Simulation summary

We ran r2SCAN on the BaTeF6(010) surface (Fdd2) (terminated by F over F) and found that its E − E_VBM of occupied surface states is 0.30 eV and its direction-averaged surface stress (tensile positive) is 0.2 N/m.
When N on Se's site in Cu2CdSnSe2S2 (C2) is calculated with r²SCAN with HSE06 band edges, the acceptor level (0/-) above Ev is 0.06 eV and the acceptor level (0/-) below Ec is 0.80 eV.
We ran r²SCAN with HSE06 band edges on Se on S's site in MgZnSeS (R3m) (in the growth that favours it most) and found that its defect formation energy at mid-gap is -0.07 eV.
When the (0001) face of ScFe6Ge4 (scandium iron germanide) (R-3m) (terminated by Ge over 3 Fe) is calculated with r2SCAN, the γ_surf is 1.57 J/m^2.
When O vacancy in SrHfSi3O9 (P-6c2) (site 6k at 0.42 0.29 0.25) is calculated with r²SCAN with HSE06 band edges (remark: further charges may be stable), the transition level (2+/0) above Ev is 2.59 eV and the transition level (2+/0) below Ec is 3.95 eV.
When the (100) surface of In4AsP3 (P-43m) (ending in half a plane of P over 2 In, from the bulk band edges) is calculated with HSE06, the conduction band minimum below the vacuum level is 4.43 eV.
We ran r²SCAN with HSE06 band edges on F on S's site in Ag2B2SeS3 (C2) (site 4c at 0.26 0.22 0.35) and found that its donor level (+/0) above Ev is 1.49 eV, its donor level (+/0) below Ec is 1.26 eV, its acceptor level (0/-) above Ev is 2.35 eV and its acceptor level (0/-) below Ec is 0.39 eV.
When a defect pair of interstitial H and Ga-site Si (H(i)–Si(Ga)) in InGaZnO4 (indium gallium zinc oxide) (P2/m) (chemically ordered alloy) is calculated with HSE06, the total spin moment for q = +2 is 0 Bohr magnetons.
When the (010) surface of In2Te5(I) (Cc) (ending in Te over Te and Te, from the bulk band edges) is calculated with r²SCAN+rVV10, the valence band maximum below the vacuum level is 5.30 eV.
When interstitial H (H(i)) in BaPbF6 (barium lead fluoride) (R-3) is calculated with HSE06, the transition level (+/-) above Ev is 4.33 eV and the transition level (+/-) below Ec is 1.03 eV.
We ran r2SCAN on the BaCuScSeS2(011) surface (Cmcm) (terminated by Cu over SeS) and found that its E − E_VBM of occupied surface states is 0.44 eV and its direction-averaged surface stress (tensile positive) is 1.0 N/m.
We ran PBE0 on a defect pair of an O vacancy and Y-site Si (V(O)–Si(Y)) in cubic Y2O3 and found that its triple donor level (3+/2+) above Ev is 3.75 eV, its double donor level (2+/+) above Ev is 4.38 eV, its transition level (+/-) above Ev is 4.93 eV and its transition level (-/3-) above Ev is 5.50 eV.
When P on S's site in Al2S3 (I41/amd) (site 16h at 0 0.02 0.41, in the growth that favours it most) is calculated with r²SCAN with HSE06 band edges (remark: further charges may be stable), the formation energy E_f of the defect with charge 0 for a Fermi level at the top of the valence band is 1.64 eV and the formation energy E_f of the defect with charge -1 for a Fermi level at the top of the valence band is 2.32 eV.
We ran DD-RSH-CAM on Ti-site Cr (Cr(Ti)) in K2TiO3 (potassium titanium oxide) (Cmcm) and found that its double donor level (2+/+) above Ev is 0.06 eV, its double donor level (2+/+) below Ec is 7.40 eV, its donor level (+/0) above Ev is 2.47 eV, its donor level (+/0) below Ec is 4.98 eV, its acceptor level (0/-) above Ev is 4.25 eV and its acceptor level (0/-) below Ec is 3.20 eV.
We ran r²SCAN with HSE06 band edges on interstitial H (H(i)) in BiGaIr2S6 (bismuth gallium iridium sulfide) (P2_1/m) and found that its transition level (+/-) above Ev is 1.01 eV and its transition level (+/-) below Ec is 0.63 eV.
When the Ag2TeO4(10-2) surface (C2/c) (terminated by O over O, O and 2 O) is calculated with r2SCAN, the γ_surf is 0.65 J/m^2.
When interstitial Ni (Ni(i)) in monoclinic As2Se3 (P2_1/c) is calculated with r²SCAN+rVV10 with HSE06 band edges (remark: further charges may be stable), the double donor level (2+/+) above Ev is 0.49 eV, the double donor level (2+/+) below Ec is 1.51 eV, the donor level (+/0) above Ev is 0.73 eV and the donor level (+/0) below Ec is 1.27 eV.
When a random alloy of SrV0.25Nb0.75O3 (Pm-3m) is calculated with r²SCAN+U, the average V–O nearest-neighbor distance is 2.05 Å and the average Nb–O nearest-neighbor distance is 2.01 Å.
When the BiRuSbO6(10-10) surface (P-31c) (terminated by a half layer of Bi2O4 over RuSb, from the bulk band edges) is calculated with HSE06, the conduction band minimum below the vacuum level is 4.20 eV.
We ran r2SCAN on the Mg–Sn exchange defect in LiNbO3-type MgSnO3 (charge: 0) and found that its site-exchange energy for two neighboring atoms is 0.81 eV.
We ran r2SCAN on the YRh2GeSi(101) surface (I4mm) (terminated by a half layer of Y over Rh) and found that its work function is 3.53 eV.
When a S-on-Mo antisite (S(Mo)) in MoSeS (P-3m1) (growth conditions giving the lowest defect formation energy) is calculated with r²SCAN+rVV10 with HSE06 band edges (remark: further charges may be stable), the formation energy E_f of the defect with charge +2 for a Fermi level at the top of the valence band is 4.24 eV, the formation energy E_f of the defect with charge +1 for a Fermi level at the top of the valence band is 3.94 eV, the formation energy E_f of the defect with charge 0 for a Fermi level at the top of the valence band is 3.70 eV, the formation energy E_f of the defect with charge -1 for a Fermi level at the top of the valence band is 4.38 eV and the formation energy E_f of the defect with charge -2 for a Fermi level at the top of the valence band is 5.58 eV.
We ran r²SCAN+rVV10 with HSE06 band edges on β-TeO2 and found that its n-type Fermi-level limit below the conduction band edge is 0.41 eV.
When a neutral Ir vacancy (V(Ir)) in Hf4FeIr3 intermetallic (I4/mmm) (Wyckoff 4e, x = 0, y = 0, z = 0.25, iridium-rich growth conditions) is calculated with r2SCAN, the formation energy without structural relaxation is 1.80 eV and the change in total magnetic moment is -0.9 Bohr magnetons.
We ran r²SCAN+U on the (10-1) face of Ba2MnO3 (barium manganese oxide) (C2/c) (terminated by BaMn over BaO2, from the bulk band edges) and found that its conduction band minimum below the vacuum level is 0.02 eV.
When Zr(i) migration in wurtzite GaN (q = +2) is calculated with r2SCAN (remark: this method missed its lab check), the energy barrier for diffusion within the (0 0 1) plane is 1.77 eV.
As measured, ZnS (phase not stated) has a defect level below the conduction band of 0.1 eV (for Cl, donor, Cl on S site) and a defect level below the conduction band of 100 meV, or 0.1 eV (for Cl, donor, anion site). When S-site Cl (Cl(S)) in 8H-ZnS (Wyck. 2b, frac. coords. 1/3 2/3 0.84) is calculated with r²SCAN with HSE06 band edges, the donor level (+/0) above Ev is 3.35 eV, the donor level (+/0) below Ec is 0.04 eV, the acceptor level (0/-) above Ev is 3.36 eV and the acceptor level (0/-) below Ec is 0.03 eV.
When LiI·H2O (Pmma) is calculated with r²SCAN+rVV10, the calculated monolayer band gap is 3.77 eV and the calculated SOC-included band gap Eg of the monolayer is 3.66 eV.
When Sc-site Zr (Zr(Sc)) in CsScMo2O8 (cesium scandium molybdenum oxide) (P-3m1) (growth conditions giving the lowest defect formation energy) is calculated with r²SCAN with HSE06 band edges (remark: further charges may be stable), the defect formation energy at mid-gap is -0.81 eV.
When the orthorhombic VPO4(112) surface (Cmcm) (terminated by O over O) is calculated with r²SCAN+U, the E − E_VBM of occupied surface states is 0.23 eV and the direction-averaged surface stress (tensile positive) is 1.9 N/m.
We ran r²SCAN with HSE06 band edges on a Mg-on-Zn antisite (Mg(Zn)) in Mg2ZnP2 (magnesium zinc phosphide) (P3m1) (growth conditions giving the lowest defect formation energy) and found that its formation energy E_f of the defect with charge 0 for a Fermi level at the top of the valence band is 0.15 eV.
We ran r2SCAN on the (110) surface of FePt4 (I4/m) (ending in Fe over Pt and, on the other side, ending in Pt over Pt and Pt) and found that its mean E_surf is 2.08 J/m^2 and its average isotropic surface stress (positive = tensile) is 2.7 N/m.